When the gas-phase ion-pair formation e⁻ + Bi(NMe2) → Bi⁺ + NMe2⁻ + e⁻ is calculated with CCSD(T)//ωB97X-D3(BJ) (remark: not checked against measurements; a ground state's spin is unsure; an atom's spin-orbit lowering may be too small), the thermochemical threshold at 0 K is 8.26 eV. When the gas-phase dissociative electron attachment e⁻ + NEtMe2 → NEtMe⁻ + CH3 (parent molecule: ethyldimethylamine) is calculated with CCSD(T)//ωB97X-D3(BJ) (remark: not checked against measurements), the thermochemical threshold at 0 K is 2.63 eV.